Calculated properties

- amorphous HfO2 with 6.7 OH per 100 Å² of surface, reaction O-H* + Hf(MeCp)2Me2 → O-Hf(MeCp)2Me* + CH4 (Hf(MeCp)2Me2 = dimethylbis(methylcyclopentadienyl)hafnium) at a full inhibitor layer of acetylacetone (enol) (bound by Hacac + OH* → C5H7O2* + H2O; 3.3 per nm²), less one molecule per cell,, lateral cell area 1.19 nm², under 10 Pa of gas: transition-state theory on HSE06-D3(BJ)//r2SCAN+rVV10 (remark: not checked against measurements; a surface atom is drawn up, over an unknown barrier; one patch of a glass that a learned potential made; with estimated vibrations) E_a,des of the gaseous product at 250 °C (Arrhenius) 0.00 eV, base-10 logarithm of the product desorption rate constant in s⁻¹ at 250 °C 12.9
- clean (100) surface of TiN, (cyclopentadienyl)tris(dimethylamido)zirconium adsorbed on a full inhibitor layer of aniline (bound by aniline → C6H6N* + ½ H2; 4.5 per nm²), less one molecule per cell,, cell footprint 1.78 nm²: transition-state theory on r2SCAN+rVV10 (remark: not checked against measurements; with estimated vibrations) Arrhenius activation energy for molecular desorption (250 °C) 0.67 eV, log10 A (s⁻¹), molecular desorption, 250 °C 19.0, decadic logarithm of the molecular desorption rate constant in s⁻¹ at 150 °C 11.0, decadic logarithm of the molecular desorption rate constant in s⁻¹ at 250 °C 12.6